| Compound | Space group | Case | Functional | Net magnetic moment [μB per atom] |
|---|---|---|---|---|
| W3Mn | R-3m | (0001) surface, 4.5 Å film | LDA | 0.32 |
| Fe2CoCu | Pmmm | - | GGA-PBE | 1.68 |
| Mn1 Ta1 | Cmmm | - | r²SCAN | 0.88 |
| Fe | - | (001) film, about 7 Å thick, with Co for the outermost Fe | WC | 2.24 |
| MnZnBr4 | P2/m | sheet, 1 layer | HSE | 0.83 |
| Fe2Ni | - | (10-10) film, about 10 Å thick ({211} on the underlying cubic axes), with Ru for the outermost Fe | PW91 | 1.52 |
| Cl4 Mn1 Na2(010) | Pbam | 17.6-Å-thick slab | BLYP | 0.71 |
| 1T-CrTe$_{2}$ | - | ultrathin sheet, number of layers: 1 | r2SCAN+rVV10 | 0.84 |